β-Mg2Si by PBE → ν_H 0.172, speed of sound (longitudinal, polycrystalline) 7.627 km/s, transverse acoustic velocity v_T in polycrystalline form 4.800 km/s, Debye temperature (elastic) 566.2 K; vs measured: Poisson's ratio 0.18, Debye temperature 398 K
Sn2HfTiO6 in No. 225 by LDA → formation energy -2.65 eV/atom
Hf2ZrSSe5 in No. 156 by HSE06 → theoretical E_g 0.93 eV
AlB3N3P in No. 25 by r2SCAN → electron effective mass 0.51 m_e
YLuSi2O7 in No. 5, uniaxial strain ε = +2% along [001] by LAK → electron effective mass 0.50 m_e
RuCoNiSi6 in No. 107 by SevenNet-l3i5 (machine-learned potential) → C44 58.49 GPa, ν_H 0.414, speed of sound (longitudinal, polycrystalline) 6.414 km/s, transverse acoustic velocity v_T in polycrystalline form 2.461 km/s, Debye temperature (elastic) 347.3 K
Ga6TeSe2S3, 2D slab, uniaxially strained by +1.6% along a shortest lattice vector by LDA (remark: doubtful) → valence band maximum below the vacuum level 6.20 eV
SiAs2O7 in No. 176, with the lattice vectors of SiP2O7 by PBE (remark: doubtful) → hole eff. mass (directional harmonic avg.) 3.410 m_e